Computed values

A (001)-oriented film of ZrTl2Br6 (thickness ≈ 12 Å, indices referred to the ordered cell, I substituted for the outermost Br) was studied in hybrid DFT (HSE06), where its theoretical energy band gap equals 3.3 eV.
Sc3LuC2F4 [Cm] was studied in hybrid DFT (HSE06), where its volumetric mass density equals 5.072 g/cm^3, its mean nearest-neighbor separation equals 2.228 Å, its lattice constant a equals 15.06 Å, its cell parameter along the b axis equals 3.337 Å, its cell length c equals 5.777 Å and its lattice angle β of the conventional cell equals 112.4 degrees.
Within MACE-MPA-0 (machine-learned potential), the (10-11) face of Zn7Ta6 [R-3m] (8.5 Å thick) is found to have an E_surf of 2.1 J m⁻².
Within DFT (r2SCAN), AlMn3V2 [P4/mmm] (remark: doubtful) is found to have a volume of 14 Å³/atom.
Sulfur replacing nitrogen in TaTi3N [Pm-3m] (1 out of 8) was studied in hybrid DFT (HSE06), where its substitution energy E_sub equals 1.7 eV.
Within SevenNet-0 (machine-learned potential), RhTi2C [R-3m] is found to have a bulk modulus K of 176 GPa.
Within DFT (r2SCAN), Au2Sc2Mg [P4/mbm] is found to have a formation enthalpy of -0.8 eV atom⁻¹.
A neutral vacancy on the carbon sublattice (site 4 of 4) in Ta5HfC6 [P4/mmm] (48-atom cell, μ_i = μ_i(pure element)) was studied in DFT-PBEsol, where its ΔE_f equals 0.6 eV.
The (11-20) face of Zn2Cu2MgSr [P-3m1] (8.6 Å thick) was studied in r²SCAN+D4, where its work function Φ equals 3.5 eV.
LuCuO2 [P63/mmc] was studied in hybrid DFT (HSE06), where its theoretical largest spacing between adjacent energy levels near the Fermi level equals 3.941 eV and its theoretical HOMO-LUMO energy gap ΔE_HL equals 3.941 eV.
Tantalum replacing scandium in MoSc2Si2 [P4/mbm] (1 out of 12) was studied in hybrid DFT (HSE06), where its DOS within ~0.4 eV of E_F equals 0.406 states/eV per atom.
The (100) face of NiCo2TiSi2 [Pmn2_1] (7.2 Å thick) was studied in hybrid DFT (HSE06), where its work function Φ equals 4.7 eV.
Within DFT-PBEsol, PdTi2Si2 [P4/mbm] is found to have a DOS within ~0.4 eV of E_F of 0.579 states/eV per atom.
A two-dimensional crystal of Ga3InSe3S [Pm] (1L) was studied in rev-vdW-DF2, where its formation enthalpy equals -0.5 eV atom⁻¹.
Neutral helium at an interstitial site in D019 Al3Ti (supercell of 48 atoms) was studied in DFT-PBEsol, where its DOS within ~0.4 eV of E_F equals 0.555 states/eV per atom.
CaYRhGa [Amm2] was studied in DFT-PBEsol, where its lowest q = 0 optical phonon frequency ν_opt (minus sign if imaginary) equals 103.1 1/cm.